First-principles data

PBEsol gives AgBiO$_{3}$ in R$\bar{3}$, No. 148 ((0001)-plane biaxial strain: -1.6%) an E(ε) − E(0) of 3.925 meV atom⁻¹ and an average in-plane stress (tensile positive) of -2.697 GPa.
SevenNet-0 (machine-learned potential) predicts that Cu$_{2}$NiSn in Amm2, No. 38 ((001)-plane biaxial strain: +1%) has an E(ε) − E(0) of 1.186 meV atom⁻¹ and an average in-plane stress (tensile positive) of 1.357 GPa.
PET-OMat-S (machine-learned potential) gives MnP-type FeP in Pnma, No. 62 ((010)-plane biaxial strain: -3%) an E(ε) − E(0) of 18.79 meV atom⁻¹ and an average in-plane stress (tensile positive) of -7.655 GPa.
CHGNet 0.3.0 (machine-learned potential) gives B20 NiSi in P213 (+2.4% biaxial strain in the (001) plane, other dimensions held) an E(ε) − E(0) of 14.14 meV atom⁻¹ and an average in-plane stress (tensile positive) of 7.149 GPa.
rev-vdW-DF2 gives Mo$_{2}$SeTe$_{3}$ in P3m1, No. 156 ((0001)-plane biaxial strain: +1%) an E(ε) − E(0) of 2.297 meV atom⁻¹ and an average in-plane stress (tensile positive) of 1.543 GPa.
LAK gives GaIn$_{4}$P$_{3}$Sb$_{2}$ in R3m, No. 160 ((11$\bar{2}$0)-plane biaxial strain: -3%) an E(ε) − E(0) of 18.97 meV atom⁻¹ and an average in-plane stress (tensile positive) of -3.550 GPa.
PBE predicts that rhombohedral Sb in R$\bar{3}$m, No. 166 ((0001)-plane biaxial strain: +2%) has an E(ε) − E(0) of 7.058 meV atom⁻¹ and an average in-plane stress (tensile positive) of 1.691 GPa.
MACE-MPA-0+D3(BJ) (machine-learned potential) predicts that B1 AgCl (+3% shear, axes [001] and [110]) has an E(ε) − E(0) of 0.252 meV atom⁻¹ and a shear stress component of 0.128 GPa.